formula & system & functional & result \\
\hline
rock-salt GaN doped with 4.17 at.% Fe (cation basis) & fully relaxed, single Ga46Fe2N48 SQS & r2SCAN+rVV10 & mean net Bader charge of Ga 1.76 e; mean net Bader charge of Fe 1.62 e; mean net Bader charge of N -1.76 e \\
vacancy-compensated Ga-doped Pca2₁ ZrO2, Ga on 6.25% of cation sites and vacancies on 1.56% of O sites & Zr30Ga2O63 SQS supercell, one configuration, matched to the polar phase's (001) plane at -1% biaxial strain, own lowest-energy orientation & r2SCAN+rVV10 & mean net Bader charge of Ga 2.01 e; mean net Bader charge of Zr 2.69 e; mean net Bader charge of O -1.34 e \\